Simulation summary

Compound, System, Method, Remark, Isotropic ¹¹⁹Sn hyperfine coupling constant A_iso [MHz], Axial component b of the tin-119 hyperfine tensor (A∥ = A_iso + 2b) [MHz]
rutile tin(IV) oxide, "Sn-site Cd (CdSn), charge +1, spin 3/2, about C1 symmetry, nucleus: Sn with 6 O at 1.99 to 2.12 Å, 2.12 Å from the atom with the most spin", r2SCAN on HSE06 geometries, the isotropic part lacks core polarization, 59.0, 1.36